[DFT (r2SCAN)] Al3Sc (No. 221), aluminum on the scandium sublattice at an SISF on (111), rigid-body shift (1/3)[-1-12] (remark: not checked against measurements): segregation energy (on the site nearest the fault plane, negative if bound) = -0.398 eV, change in the fault energy per 1% of sites (estimated for a dilute random solution) = -7.2 mJ/m²
[DFT (r2SCAN)] a-In–Ga–Zn–O with cation ratio In:Ga:Zn = 1:1:4, O atom (bonded to 4 Zn; 3.13 Å from the defect) at an O vacancy (charge 0; the missing O was bonded to 4 Zn; nearest metals Zn at 1.5 Å, Zn at 1.8 Å, Zn at 1.9 Å, Zn at 3.2 Å and Zn at 3.3 Å) (remark: not checked against measurements; a learned potential made the glass; with the core hole its sign may differ): initial-state O 1s binding-energy shift (relative to its element's mean in the defect-free film) = 0.00 eV, initial-state O 1s binding-energy shift (relative to the same atom without the defect) = 0.00 eV
[hybrid DFT (HSE06)] zinc blende InP (No. 216), substitutional rhodium on the indium site (remark: unreliable, as a larger cell changes the relaxation energy greatly): mean phonon energy (electron capture at charge +1) = 24 meV
[ωB97X-D3(BJ)] gaseous VOCl2⁻, triplet, anion of: dichlorooxovanadium: harmonic wavenumber (mode 1 of 6 in ascending order) = 100 cm-1, harmonic wavenumber (mode 2 of 6 in ascending order) = 152 cm-1, harmonic wavenumber (mode 3 of 6 in ascending order) = 182 cm-1, harmonic wavenumber (mode 4 of 6 in ascending order) = 314 cm-1, harmonic wavenumber (mode 5 of 6 in ascending order) = 394 cm-1, harmonic wavenumber (mode 6 of 6 in ascending order) = 1050 cm-1
[r²SCAN + spin-orbit coupling] SrPdIn (No. 62), structure optimized with r2SCAN, axes chosen so that c > a > b: ballistic conductance per area (across the (111) plane) = 0.456 ×10¹⁵ S/m²
[r²SCAN+rVV10] otherwise H-covered Si(001)-2×1 with unrebonded SB steps, reaction SiHCl3(g) → SiCl3* + H* (dissociative adsorption) at two neighbouring atoms of a step's edge (bare Si and bare Si), 4.73 nm² cell: length of the new Si-Si bond in the product = 2.37 Å, length of the new H-Si bond in the product = 1.49 Å
[ωB97M-V//ωB97X-D3(BJ)] gaseous Ta(OMe), name: methoxotantalum (remark: not checked against measurements; a ground state's spin is unsure): adiabatic ionization energy = 6.65 eV
[PBEsol + Landauer transport] the Σ33 (225)[1-10] symmetric tilt grain boundary in fcc Ag (remark: the same calculation in r2SCAN missed its lab check; may include another fault beside the boundary; a lower structure may exist; may depend on the cell's size; the boundary changed form in its last relaxation): specific resistance = 0.100 fΩ m², mean electron reflection probability = 7.99 %, Landauer conductance per area = 0.7984 ×10¹⁵ S/m²